Simulation summary

Within DFT (r2SCAN), vanadium(III) fluoride (P6/mmm, #191) is found to have a volumetric mass density of 2.89 g/cm³. In experiments on VF3 (hexagonal, R-3c), the density is 3.363 g/cm³.
ZnTl<sub>2</sub>I<sub>4</sub> (P2<sub>1</sub>, #4) was studied in r2SCAN+rVV10, where its volumetric mass density equals 6.02 g/cm³, its energy relative to competing phases equals -4 meV atom⁻¹ and its cohesive energy E<sub>c</sub> equals 2.45 eV atom⁻¹.
Hf (Pm-3n) was studied in DFT-PBE, where its net magnetization equals 0.00 μB/atom.
Within r2SCAN+rVV10, Tl2TeI6 (P4/mnc) is found to have a net magnetization of 0.00 μB/atom.